Simulation summary

Task: estimate the r²SCAN-D4/SMD//B3LYP-D4 result for the aqueous oxidation of the Ge-Sn bond of GeF3-SnH3 (a cluster model of GeSn) by H2O2 (3 further explicit waters, etchant at 1 mol/L, multistep oxidation) (remark: this method missed its lab check).
Answer: Gibbs energy of the fourth transition state relative to the separated reactants (Ge-O forms and O-O breaks, 25 °C) 52.3 kJ/mol

Task: estimate the ωB97M-V/SMD//B3LYP-D4 result for the aqueous cleavage of the Hf-O bond of HfF3-OSi(OH)3 (a cluster model of a silicate of Hf) by HF2⁻ (3 further explicit waters, etchant at 1 mol/L, a path on which the metal first binds the new group) (remark: this method missed its lab check; includes the metal's uptake of water; the metal may hold too few waters; forms with a further bridge, which can be much lower, were left out).
Answer: Gibbs energy of the fourth transition state relative to the separated reactants (Hf-O breaks, 25 °C) -114.1 kJ/mol